Computed values

| crystal | space group | functional | result |
|---|---|---|---|
| cubic Ti6GaSn | Pm-3, cubic | r2SCAN | mean local plus induced spin moment per Ti atom 0.44 Bohr magnetons |
| tetragonal Y3ScMg12 | P4/mmm, tetragonal | r2SCAN | Mg–Mg nearest-neighbor distance 3.12 Å; d_NN(Sc–Mg) 3.12 Å; d_NN(Y–Mg) 3.25 Å |
| monoclinic C14H10O5 | C2/c, monoclinic | r2SCAN+SOC | valence-band spin splitting Δ_v 0.00 meV; spin-splitting coefficient α_VB 0.00 eV Å; spin splitting of the conduction band 0.00 meV; conduction band spin splitting parameter α_c 0.00 eV Å |
| C10H12MnN2O6 | C2/c | r2SCAN+rVV10 | elastic constant C11 34.3 GPa; elastic constant C12 7.8 GPa; elastic constant C13 19.5 GPa; elastic constant C22 37.8 GPa; elastic constant C23 28.6 GPa; elastic constant C33 107 GPa |
| orthorhombic ZrRhB4 | Pbam, orthorhombic | r2SCAN | interband part of Im ε(ω) at a photon energy of 3 eV 14; interband part of Im ε(ω) at a photon energy of 5 eV 9.1 |
| monoclinic BiMn2GaS6 | P2_1/m, monoclinic | r2SCAN | barycentre of the filled part of the Ga 4s band referenced to the Fermi energy -8.45 eV; electron occupation of the 4p subshell per gallium atom 1.7; electron occupation of the 3p subshell per sulfur atom 4.7; barycentre of the filled part of the S 3p band referenced to the Fermi energy -3.34 eV |
| Tl2PaSb2S6 | C2/m | r2SCAN+rVV10 | conduction-band density-of-states effective mass 1.2 mₑ; effective density of states in the conduction band at 300 K 3.2e+19 cm^-3; energy of the next same-spin conduction band above the lowest conduction band 0.12 eV; absolute energy difference between the majority- and minority-spin conduction band edges 0.04 eV; m_dh* 18 mₑ; VB effective density of states at 300 K 2e+21 cm^-3 |
| trigonal Cs2TmLuO4 | P-3m1, trigonal | r2SCAN shifted to the HSE06 gap | index of refraction at 589 nm for light polarized perpendicular to the c-axis 1.98; refractive index n_c at 589 nm 1.94 |
| tetragonal VCu2 | I4/mmm, tetragonal | r2SCAN | optical absorption per unit volume of a small spherical particle in water between 400 and 700 nm 14 μm²/μm³; optical absorption per unit volume of a small spherical particle in water between 700 and 1350 nm 5.7 μm²/μm³ |
| tetragonal In2NpCl6 | P4_2/mnm, tetragonal | r2SCAN+U | average Bader charge of In 0.85 e; average Bader charge of Np 2.35 e; average Bader charge of Cl -0.68 e |
| NaCaCrH6 | F-43m | HSE06 | computed energy gap 4.66 eV |
| orthorhombic SrCo4In6 | Fmm2, orthorhombic | r2SCAN | 4d-projected local density of states at the Fermi level per eV per strontium atom 0.18; 3d-projected local density of states at the Fermi level per eV per cobalt atom 0.11; 5s-projected local density of states at the Fermi level per eV per indium atom 0.017; 5p-projected local density of states at the Fermi level per eV per indium atom 0.13 |